gaseous Rh(iPr-amd)(C2H4)⁺, doublet, cation of: (N,N'-diisopropylacetamidinato)(ethylene)rhodium; ωB97X-D3(BJ); shortest Rh-N distance (center to ligand): 1.885 Å; longest Rh-N distance (center to ligand): 2.040 Å; shortest Rh-C distance (center to ligand): 2.165 Å; longest Rh-C distance (center to ligand): 2.178 Å; smallest C2H4-Rh-N angle: 110 degrees; largest C2H4-Rh-N angle: 176 degrees